DFT (LDA) run on CsPbSnCl5 in No. 69 finished: mean electron mass = 0.51 electron masses